{"formula": "AlB5N6", "sg": "P-62m", "xc": "rVV10", "remark": "doubtful: the cell and its end members may not have kept one structure", "formation energy referenced to the P6̄m2 phases of BN and AlN [meV per atom]": 155.1}